* atomic O adsorbed on α-cristobalite SiO2(101) with 4.9 Cl per nm², coverage 0.61 per nm²: HSE06-D3//r2SCAN+rVV10 (remark: not checked against measurements; at best metastable, as a reacted form is lower in r2SCAN+rVV10; a bond of the surface opens) electronic adsorption energy ΔE_ads, exothermic negative -0.66 eV, ΔE_ads relative to ½ O2(g) 2.05 eV